First-principles data

Crystal	Space group	System	Method	Theoretical lowest direct bandgap [eV]
N2O	Pnma	+3.38% shear strain between [001] and [100]	r2SCAN+D3(BJ)	6.304